TaSi6CGe6 [Cm] by r2SCAN -> volume 19.8 Å³/atom
wolframite indium niobate, +1.6% [100] uniaxial strain by PBEsol -> directional harmonic mean hole mass ⟨1/mh*⟩⁻¹ 1.914 m0, total energy per atom referenced to zero strain 1.246 meV atom⁻¹, σ (uniaxial, tension positive) 2.221 GPa